Computed values

| crystal | space group | case | method | midgap formation energy [eV] |
|---|---|---|---|---|
| Ca2HfO4 | Pbam | Li-for-Ca substitution, growth conditions most conducive to defect formation | r2SCAN with HSE06 band edges | 0.19 |